* Mo₂CP (P6₃/mmc): PBEsol C33 380.6 GPa, C44 130.9 GPa, Poisson's ratio (Voigt–Reuss–Hill average) 0.320, vL (polycrystal) 6.518 km/s, isotropic aggregate VS 3.353 km/s, θD from elastic constants 484.2 K
* Pd₃Mg (I4/mmm): PBEsol lowest zone-center optical phonon frequency (negative if imaginary) 133.2 cm-1